We ran HLE16 on alpha-Bi2O3 (P21/c) and found that its computed VBM–CBM gap is 3.09 eV. When it is measured, the band gap is 2.85 eV (α, monoclinic).
When Sr6LiMgIn4 (C2/m) (uniaxial [100] strain of -1.5%, laterally clamped) is calculated with HISS, the computed VBM–CBM gap is 0.00 eV.
When Ba3Fe3Si2TaO14 (P321) (spins 120° order) is calculated with LC-ωPBE, the computed VBM–CBM gap is 9.71 eV.
We ran DD-r2SCANH on orthorhombic cesium lead bromide (uniaxial [001] strain of +2%, laterally clamped) and found that its computed VBM–CBM gap is 4.72 eV.
When FeSc2Si2 (Immm) is calculated with HSE06, the computed VBM–CBM gap is 0.00 eV.
When MgHg2Te3 (Imm2) is calculated with PBEsol+D3, the computed VBM–CBM gap is 0.18 eV.
When Hf3Zr2TaN6 (P3m1) is calculated with HSE06, the computed VBM–CBM gap is 0.00 eV.
When YLu2Au3 (P4/mmm) is calculated with PBEsol, the computed VBM–CBM gap is 0.00 eV.
When Hf8Co4As3P (Cm) is calculated with HSE06, the computed VBM–CBM gap is 0.00 eV.
We ran WC on GeSnSTe (P4/mmm) (external pressure of 2 GPa) and found that its computed VBM–CBM gap is 0.00 eV.
We ran HSE12s on MgCdZnHgTe4 (Pmm2) (-2% [010] uniaxial strain) and found that its computed VBM–CBM gap is 1.46 eV.
We ran r²SCAN on SrCu2O4 (I41/a) (+1.2% shear, axes [110] and [001]) and found that its computed VBM–CBM gap is 0.94 eV.
When H4FeO2Br2 (C2/m) (spins parallel) is calculated with WC, the computed VBM–CBM gap is 0.00 eV.
We ran PBEsol+DMFT on ScMnPd2 (P4/mmm) and found that its computed VBM–CBM gap is 0.00 eV.
When Na3Mn2BiO6 (C2/m) is calculated with PBEsol+DMFT, the computed VBM–CBM gap is 1.98 eV.
We ran PBEsol on CaNi2GeSi (P4/nmm) and found that its computed VBM–CBM gap is 0.00 eV.
We ran r²SCAN on Sb6WO12 (R-3) and found that its computed VBM–CBM gap is 2.79 eV.
When BeHg3S4 (P-43m) ((001)-plane biaxial strain: +2.4%) is calculated with M06-SX, the computed VBM–CBM gap is 1.47 eV.
We ran PBEsol+DMFT on YMnFeGe2 (I-4m2) (+1.5% biaxial strain in the (001) plane) and found that its computed VBM–CBM gap is 0.00 eV.
We ran HSE06+D3 on As2S2Se (R-3m) ((0001)-plane biaxial strain: +0.75%) and found that its computed VBM–CBM gap is 1.20 eV. Measurements on unstrained As2S2Se (amorphous) find an optical gap of 1.79 eV (298 K, photon energy where absorption coefficient is about 8 cm-1, optical transmission).
When LuAlTa2O8 (P2) is calculated with HSE06, the computed VBM–CBM gap is 5.26 eV.
We ran HSE03 on MgZn2HgSe4 (C2) and found that its computed VBM–CBM gap is 1.69 eV.
When platinum(II) sulfide (PtS) (P42/m) ((100)-plane biaxial strain: -1%) is calculated with HSE06, the computed VBM–CBM gap is 1.23 eV. Experiment gives PtS (tetragonal, B17, P42/mmc) a band gap of 0.64 eV (polycrystal, thermal gap, p-type).
When Sc4CdCu2Zn (R-3m) (+1.5% biaxial strain in the (0001) plane) is calculated with HSEsol+SOC, the computed VBM–CBM gap is 0.00 eV.